Simulation summary

Within PBEsol with a finer k-mesh on r²SCAN+rVV10 geometries, ferroelectric orthorhombic (Pca2_1) Hf0.5Zr0.5O2(111) sandwiched between short-circuited Rh(111) electrodes (6 cation planes thick, ordered alloy, fcc Rh strained to fit the film, abrupt single-domain model, polarization counted from cubic fluorite, with 1/2 O added and 1/2 H added for each outermost cation at its top interface) (remark: not checked against measurements) is found to have an energy difference between polarization states (up minus down) of -0.26 J/m2. Within r²SCAN, an O atom (of a hydroxyl; neighbours Zn at 1.94 Å (which has 4 O), In at 2.02 Å (4 O); H at 1.025 Å; 1.02 Å from the defect) at an O vacancy holding two H (charge +2; as one H on metal and a hydroxyl; the missing O was bonded to 2 In and 2 Zn; nearest metals Zn at 1.9 Å, Zn at 1.9 Å, In at 2.6 Å, In at 2.9 Å and Zn at 3.3 Å) in a-InZnO (In:Zn = 1:5) (remark: not checked against measurements; a learned potential made the glass; without the cell's charged background, about 0.2 eV higher per unit of positive charge; with the core hole its sign may differ) is found to have an O 1s XPS binding energy shift (initial-state approximation) referenced to the mean of all O sites in the defect-free film of 0.21 eV and an O 1s BE shift (initial state only, same atom, defective minus pristine) of 0.19 eV. Within ωB97X-D3(BJ), the transition state of the gas-phase ligand exchange Rh(Me-amd)(CO)2 + Si2H6 → RhH(CO)2 + CH3NC(CH3)N(CH3)SiH2SiH3 (singlet path; Me-amd: N,N'-dimethylacetamidinate) is found to have an imaginary-mode wavenumber (magnitude) of 66 1/cm, a r(Rh–Si) for the extra bond linking the two reactants of 2.78 Å, a Mayer bond order of the additional Rh–Si bond between the two reactants of 0.23 and a total Hirshfeld charge of the reactant 1 fragment of 0.10 e. An ordered monolayer of the thiol C6HF5S (R-SH → RS* + H*, R = pentafluorophenyl, H* on a surface anion) on pristine (10-10) surface of wurtzite ZnO (packing density 2.98 molecules/nm², 1 per supercell) was studied in rev-vdW-DF2 (remark: this kind of calculation missed its lab check; such changes were mostly too negative), where its Φ_coated − Φ_uncoated (step in E_vac at zero band bending) equals 0.26 eV.